Calculated properties

formula & space group & system & theory & remark & ΔH$_{f}$ [eV/atom] & expt. \\
\hline
HfGeSi4N8 & Pm & - & PBEsol & doubtful & -1.06 & - \\
BaAl2Te4 & I422 & - & PBEsol & - & -0.85 & - \\
PtPdSe2S2 & Pc & - & LDA & doubtful: it includes the strain energy of another functional's geometry & -0.32 & - \\
monoclinic ordered Sc$_{0.5}$In$_{0.125}$Al$_{0.125}$Ga$_{0.25}$N & P2/m, monoclinic & - & PET-OMAD-S (machine-learned potential) & - & -1.14 & - \\
1T-TaSe2 & P-3m1 & sheet, 1 layer & MACE-MPA-0 (machine-learned potential) & doubtful: it includes the strain energy of another functional's geometry & -0.78 & - \\
YLuSe2F2 & R-3m, no. 166 & - & r2SCAN+SOC & doubtful: it includes the strain energy of another functional's geometry & -3.16 & - \\
WSSe & R3m & sheet, 1 layer & SevenNet-l3i5+D3(BJ) (machine-learned potential) & - & -0.66 & - \\
orthorhombic GeSi$_{4}$C & Imm2 & - & LDA & doubtful: it includes the strain energy of another functional's geometry & 0.27 & - \\
Y2Sc3N5 & Immm & - & r2SCAN & - & -2.09 & - \\
CdI2-type SnSe$_{2}$ & - & - & PBEsol+D3(BJ) & doubtful: it includes the strain energy of another functional's geometry & -0.35 & formation enthalpy -124.7 kJ/mol (298 K) \\
rhombohedral Sb$_{2}$Te$_{3}$ & R$\bar{3}$m & sheet, 1-layer slab & MACE-MPA-0+D3(BJ) (machine-learned potential) & - & -0.04 & - \\
monoclinic In$_{3}$Ga$_{3}$As$_{4}$PSb & Pm & - & LDA & doubtful: it includes the strain energy of another functional's geometry & -0.18 & - \\
rhombohedral NaSr$_{3}$BiO$_{6}$ & R$\bar{3}$c & - & PBE & - & -2.11 & - \\
monoclinic GeSi$_{3}$C$_{6}$ & Cm & - & PBE & - & 0.58 & - \\
trigonal V$_{2}$Sn$_{2}$S$_{6}$TeSe & P3m1 & - & PET-OMat-S (machine-learned potential) & doubtful: it includes the strain energy of another functional's geometry & -0.48 & - \\
monoclinic ZnCd$_{3}$TeSe$_{2}$S & Cm & - & PBEsol & - & -0.53 & - \\
Si5GeN8 & R-3m & - & WC & doubtful: it includes the strain energy of another functional's geometry & -0.96 & - \\
chalcopyrite MgSiN$_{2}$ & - & - & PBEsol & doubtful: it includes the strain energy of another functional's geometry & -1.22 & - \\
cubic Ba$_{2}$SnPbO$_{6}$ & Fm$\bar{3}$m & - & PBEsol & - & -2.04 & - \\
Zr2TaNbN4 & Pmm2 & - & PBEsol & - & -1.62 & - \\
cubic NaGa$_{3}$ & Fm$\bar{3}$m & - & MACE-MPA-0 (machine-learned potential) & - & -0.03 & - \\
rhombohedral GaAlSb$_{2}$ & R3m & - & PBEsol+D3 & doubtful: it includes the strain energy of another functional's geometry & -0.11 & - \\
zinc-blende AlN & - & - & PBEsol & doubtful: it includes the strain energy of another functional's geometry & -1.42 & AlN (hexagonal, P63mc): formation enthalpy -318 kJ/mol (298.15 K) \\
AlGaAs2 & Cm & - & LDA & - & -0.38 & - \\